{"formula": "K2NbAs2", "sg": "Ibam", "xc": "DFT-r2SCAN", "remark": "the magnetic order is undecided", "magnetization M [μB per atom]": 0.00}
{"formula": "Cr₂SnBi₄", "sg": "#164", "xc": "r2SCAN+rVV10", "magnetization M [μB per atom]": 0.00}
{"formula": "CoCrMoO₄", "sg": "#74", "xc": "r2SCAN+U", "magnetization M [μB per atom]": 0.00}
{"formula": "MoMnRu6", "sg": "P-6m2", "xc": "r2SCAN+rVV10", "magnetization M [μB per atom]": 0.16}
{"formula": "Zr₂RuO₆", "sg": "#31", "xc": "DFT-r2SCAN", "magnetization M [μB per atom]": 0.00}
{"formula": "Zn₂OS", "sg": "#4", "xc": "r2SCAN+rVV10", "magnetization M [μB per atom]": 0.00}
{"formula": "Ba₅(BO₃)₃Br", "sg": "#20", "xc": "DFT-r2SCAN", "magnetization M [μB per atom]": 0.00}
{"formula": "NaTaO₂", "sg": "#194", "xc": "DFT-r2SCAN", "magnetization M [μB per atom]": 0.00}
{"formula": "Ge₂SeS", "sg": "#156", "xc": "rev-vdW-DF2", "magnetization M [μB per atom]": 0.00}
{"formula": "Hg₂MnF₆", "sg": "#13", "xc": "r2SCAN+U+rVV10", "magnetization M [μB per atom]": 0.00}
{"formula": "BaCdAlF₇", "sg": "#14", "xc": "DFT-r2SCAN", "magnetization M [μB per atom]": 0.00}
{"formula": "Ca₂CuIn", "sg": "#139", "xc": "DFT-r2SCAN", "magnetization M [μB per atom]": 0.00}
{"formula": "MgIn₂Te₄", "sg": "#121", "xc": "r2SCAN+rVV10", "magnetization M [μB per atom]": 0.00}
{"formula": "CuNbO₂(CO₃)", "sg": "#56", "xc": "DFT-r2SCAN", "magnetization M [μB per atom]": 0.00}
{"formula": "YZn2MoO6", "sg": "C2/m", "xc": "DFT-r2SCAN", "magnetization M [μB per atom]": 0.00}
{"formula": "Ba2HfNbTe6", "sg": "Cm", "xc": "DFT-r2SCAN", "magnetization M [μB per atom]": 0.00}
{"formula": "ScMg₃TiSb₄", "sg": "#31", "xc": "r2SCAN+rVV10", "magnetization M [μB per atom]": 0.12}
{"formula": "Ta₂Os₃In", "sg": "#164", "xc": "DFT-r2SCAN", "magnetization M [μB per atom]": 0.00}
{"formula": "TiMnAuP", "sg": "Pm", "xc": "r2SCAN+rVV10", "magnetization M [μB per atom]": 0.01}
{"formula": "Co₃Zn₃C", "sg": "#227", "xc": "DFT-PBEsol", "magnetization M [μB per atom]": 0.00}
{"formula": "BaNiTe₃", "sg": "#11", "xc": "r2SCAN+rVV10", "magnetization M [μB per atom]": 0.00}
{"formula": "MgHfAl", "sg": "#123", "xc": "DFT-r2SCAN", "magnetization M [μB per atom]": 0.00}
{"formula": "Sr4ScO5", "sg": "R-3m", "xc": "DFT-r2SCAN", "magnetization M [μB per atom]": 0.04}
{"formula": "Ti₄CO₂", "sg": "#12", "xc": "r2SCAN+rVV10", "magnetization M [μB per atom]": 0.00}